## bare α-Al2O3(0001), surface Al atom (bonded to 3 O, and to S of the adsorbate; 0.5 Å above the adsorbate-free surface's top heavy atom) beside intact adsorbed COS, coverage 0.73 per nm²
PBEsol ΔSCF on r2SCAN+rVV10 geometries results
remark: its lab check passed, but had no case like this
aluminum 2p3/2 core-electron binding energy shift (ΔCEBE) from the same level in the substrate: 0.56 eV

## AlN(0001) with 75% F coverage relative to the top-layer Al sites, surface Al atom (bonded to F and 3 N; 1.7 Å below the adsorbate-free surface's top heavy atom; one of 2 alike) beside reacted HBr (split into Br (on Al) and H (on F)), adsorbate coverage of 1.00 per nm²
r2SCAN ΔSCF on r2SCAN+rVV10 geometries results
remark: its lab check passed, but had no case like this; the slab has an unscreened polarization field; the slab's own field lowers the top's lines by roughly 0.55 eV against the substrate's; other products may be lower
aluminum 2p3/2 core-electron binding energy shift (ΔCEBE) from the same level in the substrate: -0.26 eV
initial-state contribution to the Al 2p3/2 core-level shift relative to the substrate peak: -0.68 eV

## α-cristobalite SiO2(101) with 4.9 OCH3 per nm², Al atom (in AlCl2; bonded to 2 Cl, and to 2 O of the surface) of reacted AlCl3 (split into AlCl2 (on O) and CH3Cl (with CH3 from the slab, with no bond to the surface)), coverage 0.61 per nm²
HSE06 ΔSCF on r2SCAN+rVV10 geometries results
remark: not checked against measurements; other products may be lower
shift in Al 2p3/2 core ionisation energy relative to aluminum attached to 3 Cl in AlCl3 gas: -2.88 eV

## bare RuAl(110), surface Al atom (bonded to 6 Ru and 3 Al, and to C of the adsorbate; 0.1 Å below the adsorbate-free surface's top heavy atom) beside intact adsorbed phenol, coverage 1.00 per nm²
RPBE ΔSCF on r2SCAN+rVV10 geometries results
remark: its lab check passed, but had no case like this
aluminum 2p3/2 core-electron binding energy shift (ΔCEBE) from the same level in the substrate: 0.46 eV